Compound  Space group  Case  Method  Remark  Result  experiment
h-BN  P63/mmc  at 4.5 GPa  PBE0  -  computed band gap 5.01 eV  BN (hexagonal, P63/mmc) at ambient pressure: band gap 5.8 eV (298 K)
MgCdAlGa$_{3}$O$_{8}$  R3m  -  SevenNet-l3i5 (machine-learned potential)  -  formation energy -2.07 eV/atom  -
hexagonal manganese antimonide  -  using the MnBi cell parameters  DFT (PBEsol)  -  mean distance to the nearest neighbour 2.815 Å; mean distance from the Sb site to its 6 nearest neighbours 2.816 Å  -
tin silicide Sn$_{7}$Si  P$\bar{4}$3m  -  DFT (PBE)  doubtful  Vickers hardness (empirical estimate) 2.725 GPa; longitudinal speed of sound in a polycrystal 3.520 km/s; transverse speed of sound in a polycrystal 1.868 km/s; elastic Debye temperature 191.0 K  -
RbNaLi2Cl6  Pmm2  at 1.5 GPa  DFT (PBEsol)  -  volume 21.8 Å³/atom  -
cobalt aluminum carbide Co$_{6}$Al$_{2}$C  P4/mmm  -  DFT (PBE)  -  magnetic moment 0.46 μB/atom  -
gold chromium oxide AuCrO$_{2}$  C2/m  -  DFT (PBEsol)  -  volume 11.6 Å³/atom  -
cadmium zinc telluride CdZnTe$_{2}$  I4/mcm  -  LDA (VWN)  -  density of states within about 0.2 eV of the Fermi level 0.556 states/eV per atom  -